Calculated properties

delafossite copper aluminum dioxide (R-3m, rhombohedral) was studied in r²SCANh, where its calculated bandgap equals 3.2 eV.